Simulation summary

Compound & Case & Method & Remark & Result \\
\hline
bare germanium (001) surface with a 2×1 reconstruction & band of the Ge-H stretch of GeH bonded to three Ge (one mode per cell) at the reacting site after the step SiH2Cl2(g) → SiHCl2* + H* (at the two atoms of one dimer (bare Ge and bare Ge)), simulation cell of 2.6 nm² & rev-vdW-DF2 & not checked against measurements; the product may have lower forms & I$_{IR}$ per cell (E ⊥ surface) 18 km/mol \\
AlN(10$\bar{1}$0) with all Al on-top sites singly occupied by NH$_{2}$ and all N on-top sites by H & band of the rock of NH2 bonded to Al (6 modes per cell) at the reacting site before the step N-H* + HfCl4 → N-HfCl3* + HCl, simulation cell of 0.9 nm² & PBEsol & not checked against measurements & I$_{IR}$ per cell (E ⊥ surface) 91 km/mol \\
zincblende ZnS(110) surface with one H$_{2}$S adsorbed per surface Zn atom and 1/3 of the molecules dissociated to SH + H & band of the wag of SH2 bonded to Zn (mixed with the rock of SH2 bonded to Zn; the lower in wavenumber of 2 such; one mode per cell) at the reacting site after the step S-H* + HfCl4 → S-HfCl3* + HCl, simulation cell of 1.2 nm² & r²SCAN+rVV10 & not checked against measurements; the product may have lower forms & I$_{IR}$ per cell (E ⊥ surface) 6.1 km/mol \\
(0001) face of beta-Si$_{3}$N$_{4}$ carrying 6.0 NH$_{2}$ sites and 6.0 NH sites per nm² & band of the C-C stretch of CH3 bonded to C (mixed with the wag of CH2 bonded to C and Si; one mode per cell) at the reacting site after the step N-H* + Si(nPr)(OMe)3 → N-Si(nPr)(OMe)2* + MeOH, simulation cell of 1.5 nm² & r²SCAN+rVV10 & not checked against measurements; the product may have lower forms & I$_{IR}$ per cell (E ⊥ surface) 0.1 km/mol \\
uncovered (110) face of tungsten & band of the in-plane vibration of H bonded to three W (mixed with the up-and-down vibration of H bonded to three W; the higher in wavenumber of 2 such; one mode per cell) at the reacting site after the step aniline → NHPh* + H* (aniline dissociates at a bond to H), simulation cell of 1.1 nm² & rev-vdW-DF2 & not checked against measurements; the product may have lower forms & I$_{IR}$ per cell (E ⊥ surface) 0.0 km/mol \\
a-SiO$_{2}$ terminated by OH at an areal density of 4.1 nm⁻² & band of the bend of OH bonded to Si (the highest in wavenumber of 3 such; one mode per cell) at the reacting site before the step O-H* + SiMe2(NMe2)2 → O-SiMe(NMe2)2* + CH4, simulation cell of 1.5 nm² & rev-vdW-DF2 & not checked against measurements; one small patch, and a learned potential made the glass & I$_{IR}$ per cell (E ⊥ surface) 22 km/mol \\
hydroxylated α-Al$_{2}$O$_{3}$(0001) slab bearing 15.3 bridging OH per square nanometer of surface & band of the O-H stretch of hydrogen-bonded OH bonded to two Al (the lower in wavenumber of 2 such; one mode per cell) at the reacting site after the step O-H* + O-HfCl3* → (O)2HfCl2* + HCl (earlier: HfCl4 binds at O-H and loses Cl as HCl), simulation cell of 1.4 nm² & PBEsol & not checked against measurements; the product may have lower forms; rough, from few k-points & in-plane infrared intensity I$_{x}$ + I$_{y}$ per cell 270 km/mol \\
bare silicon (001) surface with a 2×1 reconstruction & band of the rock of SiH2 bonded to C and Si (mixed with the motion of the slab's own bonds; one mode per cell) at the reacting site after the step SiH3CH3(g) → SiH2CH3* + H* (at the two atoms of one dimer (bare Si and bare Si)), simulation cell of 2.4 nm² & PBEsol & not checked against measurements; the product may have lower forms & I$_{IR}$ per cell (E ⊥ surface) 0.1 km/mol \\
hydroxyl-covered (0001) facet of hexagonal-phase La$_{2}$O$_{3}$ (10.0 OH/nm²) & band of the O-H stretch of weakly hydrogen-bonded OH bonded to three La (the lower in wavenumber of 2 such; one mode per cell) at the reacting site before the step O-HfCl3* + H2O → O-HfCl2(OH)* + HCl (earlier: HfCl4 binds at O-H and loses Cl as HCl), simulation cell of 1.2 nm² & rev-vdW-DF2 & not checked against measurements; one of several forms of this termination & I$_{IR}$ per cell (E ⊥ surface) 30 km/mol \\
uncovered (111) face of iridium & band of the bend of CH bonded to two C and Ru (mixed with the C-C stretch of CH bonded to two C and Ru; the 3rd highest in wavenumber of 5 such; 5 modes per cell) at the reacting site after the step Ru(EtCp)2 → C14H17Ru* + H* (Ru(EtCp)2 dissociates at a C-H bond of an ethyl's CH3), simulation cell of 1.0 nm² & PBEsol & not checked against measurements; the product may have lower forms & I$_{IR}$ per cell (E ⊥ surface) 2.7 km/mol \\
amorphous InGaZnO4 with 6.9 OH per nm² & band of the C-C stretch of CH3 bonded to C (mixed with the rock of CH3 bonded to C; antisymmetric N-C stretch of CH2 bonded to C and N; the higher in wavenumber of 2 such; one mode per cell) at the reacting site before the step O-SiH2(NEt2)* + H2O → O-SiH2(OH)* + HNEt2 (earlier: SiH2(NEt2)2 binds at O-H and loses NEt2 as HNEt2), 1.2 nm² cell & rev-vdW-DF2 & not checked against measurements; one small patch, and a learned potential made the glass & I$_{IR}$ per cell (E ⊥ surface) 1.9 km/mol \\
clean Si$_{0.75}$Ge$_{0.25}$(001)(2×1) & band of the Si-H stretch of SiH bonded to Ge and two Si (one mode per cell) at the reacting site after the step SiH2Cl2(g) → SiHCl2* + H* (at the two atoms of one dimer (bare Si and bare Si)), simulation cell of 2.4 nm² & r²SCAN+rVV10 & not checked against measurements; the product may have lower forms & I$_{IR}$ per cell (E ⊥ surface) 9.7 km/mol \\